Simulation summary

Within TASK, a Ga vacancy near the interface of Al2O3 on GaN(0001) (1.6 Å into the GaN from interface 2, the N face, (000-1), of GaN against Al2O3, at a site bonded to 4 N) (remark: one site in one model; shallow levels aren't counted; the defect moves or rebonds away from this site) is found to have a q(E_F = E_VBM), GaN of 3 e and a lowest-energy charge state with the Fermi level at the GaN CBM of -3 e. Within TASK, an N vacancy near the Si3N4/polar-GaN interfaces (5.1 Å inside the a-Si3N4 layer, measured from interface 1 with the Ga-face (0001) of GaN, site bonded to 3 Si atoms) (remark: one site in one model; shallow levels aren't counted; includes a wider rearrangement of the stack) is found to have a q(E_F = E_VBM), GaN of 1 e and a lowest-energy charge state with the Fermi level at the GaN CBM of -1 e. an O vacancy near the interface of SiO2 on the polar faces of GaN (2.5 Å into the amorphous SiO2 from interface 1, the Ga face, (0001), of GaN against SiO2, at a site bonded to 2 Si) was studied in HSE06 hybrid DFT (remark: one site in one model; shallow levels aren't counted; a lower state of another sort isn't counted; the defect moves or rebonds away from this site; a charge may be bound only by the small cell), where its q(E_F = E_VBM), GaN equals 2 e and its lowest-energy charge state with the Fermi level at the GaN CBM equals 0.00 e. a near-interface H interstitial at coherently strained Al0.25Ga0.75N on GaN(0001) (in GaN, 2.7 Å from the Ga-face GaN(0001)/Al0.25Ga0.75N interface (no. 1), bonded to 1 N for q = +1 and 3 Ga for q = -1) was studied in r2SCAN meta-GGA (remark: one site in one model; shallow levels aren't counted; its depth differs with its charge), where its q(E_F = E_VBM), GaN equals 1 e and its lowest-energy charge state with the Fermi level at the GaN CBM equals -1 e.